1. AlZr3Si2Se3 (P-4m2): r²SCAN density 5.78 g/cm³, energy above the lowest-energy combination of other phases 27 meV per atom, cohesive energy (E_coh) 5.32 eV atom⁻¹, DOS at the Fermi level 0.17 per eV per atom
2. Zr12Si8SeS3 (P-1): LDA shear modulus G 86 GPa, Young's modulus 218 GPa
3. Sr5O4Te (Cmmm): r²SCAN shear modulus G 31 GPa, Young's modulus 81 GPa
4. Ca2C3 (Pa-3): r²SCAN V/N 16.6 Å³/atom